When an unsupported (110) thin film of I41/amd anatase TiO₂ with a thickness of 12 metal-atom layers (adsorbate density 1 HF/25 Å² on each face) is calculated with r2SCAN on r2SCAN+rVV10 geometries (remark: not checked against measurements; these methods wrongly put other TiO2 phases below rutile), the energy relative to the bulk rutile (P42/mnm) phase and free HF at 0 K is -21.4 meV per cation and the energy of the crystal that it was cut from relative to the bulk rutile (P42/mnm) phase is -42.5 meV per cation.